Formula	Case	Method	Remark	Result
pair of neutral Ne and Pd atoms in vacuum	lowest electronic state found, classical scattering by the repulsive part of the potential, by centre-of-mass energy	scalar-relativistic CCSD(T)	not checked against measurements	momentum-transfer cross section (at 100 eV) 3.19 Å²; momentum-transfer cross section (at 300 eV) 1.88 Å²; momentum-transfer cross section (at 1000 eV) 0.941 Å²; momentum-transfer cross section (at 3000 eV) 0.443 Å²
the gas-phase ion-pair formation e⁻ + MoO2Cl2(py) → MoOCl2(py)⁺ + O⁻ + e⁻	py: pyridine	r2SCAN-D4//ωB97X-D3(BJ)	not checked against measurements	thermochemical threshold energy at 0 K 11.20 eV
one V atom on a perfect, vacancy-free 1H-TaS2 ML sheet (freestanding)	-	RPBE on rev-vdW-DF2 geometries	the same calculation in r2SCAN+rVV10 missed its lab check	binding energy (at its deepest site, against the free atom, positive if bound) 4.63 eV; energy relative to the free atom (at the transition state for passing through) -1.65 eV
amorphous In-Ga-Zn oxide (In:Ga:Zn = 5:1:3)	mean spectrum of 8 random O atoms, defect-free, quenched sample 2, 1 eV broadening, energy scale calibrated to ZnO's measured peak	r2SCAN with half a core hole	not checked against measurements; a learned potential made the glass	peak cross-section of the O K-edge absorption (the only peak) 1.03 Mb
amorphous phase of In-Ga-Zn-O with 1:3:2 cation stoichiometry	In atom (bonded to 6 O at 2.12 to 2.36 Å), defect-free, quenched sample 2	LAK on r2SCAN geometries	such values missed their lab check, which had only other elements; a learned potential made the glass	quadrupole coupling C_Q of ¹¹⁵In 164 MHz
vacant O site near the boundary between non-crystalline Al2O3 and non-crystalline InGaZn4O7	0.7 Å into the amorphous Al2O3 from interface 1, at a site bonded to 2 Al + 1 Zn, Fermi level at the VBM of amorphous InGaZn4O7, against O2 molecules	HISS	one site in one model; includes a wider rearrangement of the stack; not converged with the cell's size; a lower structure may be missing; not checked against measurements	formation energy (charge +2) -1.66 eV
the aqueous cleavage of the Ge-H bond of Ge(GeH3)3-H (a cluster model of germanium) by HF	3 further explicit waters, etchant at 1 mol/L, direct path with no adduct	B3LYP-D4/C-PCM	this method missed its lab check; ωB97M-V's barriers for Ge and SiGe are far above those from measured etch rates	Gibbs energy rise at 25 °C (between the two points that set ωB97M-V's barrier) 146.6 kJ/mol
β-Si3N4(0001) slab carrying 6.0 OH and 6.0 NH surface groups per nm²	tricarbonyl(trimethylenemethane)ruthenium adsorbed, 1.50 nm² cell	transition-state theory on optB88-vdW//r2SCAN+rVV10	not checked against measurements; the slab has a lower form	Arrhenius activation energy of molecular desorption (250 °C) 0.59 eV; log10 of the rate constant of molecular desorption in s⁻¹ (150 °C) 10.2; log10 of the rate constant of molecular desorption in s⁻¹ (250 °C) 11.6; log10 of the rate constant of molecular desorption in s⁻¹ (350 °C) 12.5; log10 of the rate constant of molecular desorption in s⁻¹ (450 °C) 13.1
aqueous oxidation of the Si-Si bond of Si(SiH3)(CH3)(OH)-SiH3 (a cluster model of silicon with carbon) by peracetic acid	3 further explicit waters, etchant at 1 mol/L, multistep oxidation	ωB97M-V/SMD//B3LYP-D4	this method missed its lab check	electronic energy of the reactant complex relative to the separated reactants -33.1 kJ/mol; electronic energy of the first transition state relative to the separated reactants (Si-O forms) 39.7 kJ/mol; electronic energy of the intermediate relative to the separated reactants (adduct) -5.2 kJ/mol; electronic energy of the second transition state relative to the separated reactants (Si-O forms, Si-Si breaks, O-O breaks and H transfer) 33.2 kJ/mol; electronic energy of the product complex relative to the separated reactants -590.4 kJ/mol
dissociation of adsorbed SiBr2Cl into SiBrCl* and Br* on Si-terminated TaSi2(10-12)	-	rev-vdW-DF2	this method missed its lab check	activation barrier from the adsorbed reactant 0.16 eV
amorphous In-Ga-Zn oxide (In:Ga:Zn = 2:2:1)	O atom (bonded to 2 In, 1 Ga and 1 Zn; 3.92 Å from the defect) at interstitial H (charge -1; as a hydroxyl; nearest metals In at 2.6 Å, In at 2.6 Å, In at 2.8 Å, Zn at 3.1 Å and In at 3.2 Å)	HSE06 on r2SCAN geometries	such values missed their lab check; a learned potential made the glass; metals trap two of the electrons, and in HSE06 such forms are almost never as stable as charge +1; includes a lasting rearrangement of the glass; the sign means little, as η is near 1	quadrupole coupling C_Q of ¹⁷O 3.20 MHz
product adduct in the gas-phase ligand-exchange reaction of RuOF4 with Al(CH3)3 to give RuO(CH3)F3 and Al(CH3)2F	singlet	ωB97X-D3(BJ)	-	entropy at 298 K and 1 bar relative to the separated reactants -169.3 J/(mol K); F-Al distance (additional bond between the two reactants) 1.87 Å; F-Al Mayer bond order (additional bond between the two reactants) 0.47; total Hirshfeld charge on the first reactant's atoms -0.15 e
NiCp2 adsorbed on hydroxylated monoclinic HfO2(-111), with 2.3 terminal OH and 2.3 bridging OH per nm²	coverage 0.76 per nm², intact	r2SCAN+rVV10	not checked against measurements	adsorption energy (negative if bound) -0.92 eV
bare Ru(0001)	reaction HfI4 → HfI3* + I* at a full inhibitor layer of acetylacetone (enol) (bound by Hacac → C5H7O2* + ½ H2; 2.5 per nm²), less one molecule per cell,, 1.57 nm² cell	rev-vdW-DF2//r2SCAN+rVV10	not checked against measurements; from a constrained structure, not a true saddle; the inhibitors move aside, over an unknown barrier	transition-state energy (relative to the separated reactants) -3.43 eV; shift of the transition-state energy by the inhibitor (inhibited less uninhibited surface, each at its best site) 1.51 eV
amorphous InGaZnO4 (a-InGaZnO4)	hydroxyl's O at interstitial H (charge -1; with two electrons trapped on metals)	LAK ΔSCF on r2SCAN geometries	a learned potential made the glass; without the cell's charged background, about 0.2 eV higher per unit of positive charge; some sites may ionize in a larger cell; some sites aren't minima in HSE06; most sites include a lasting rearrangement of the glass; most sites are probably less stable than at charge +1	core-level O 1s binding-energy shift (relative to its element's mean in the defect-free film, mean over 63 sites) 1.21 eV; core-level O 1s binding-energy shift (relative to its element's mean in the defect-free film, lowest of 63 sites) 0.07 eV; core-level O 1s binding-energy shift (relative to its element's mean in the defect-free film, highest of 63 sites) 2.33 eV; core-level O 1s binding-energy shift (relative to its element's mean in the defect-free film, mean over the 4 sites where it's bonded to 2 Ga) 1.59 eV; core-level O 1s binding-energy shift (relative to its element's mean in the defect-free film, mean over the 3 sites where it's bonded to 2 Ga and 1 Zn) 1.13 eV; core-level O 1s binding-energy shift (relative to its element's mean in the defect-free film, mean over the 7 sites where it's bonded to 1 Ga and 1 Zn) 0.93 eV
amorphous SiO2	reaction Si-O + HF → Si-F + H-O of one molecule with one Si-O bond, at one 1.62 Å bond picked as typical, with the attacked Si bonded to 4 O, and the leaving O to 2 Si at an angle of 128° to the bond	PBE0-D3(BJ) on r2SCAN+rVV10 geometries	not checked against measurements; a learned potential made the glass	energy of the molecule beside the bond before it reacts (relative to the free gas and the empty glass) -0.24 eV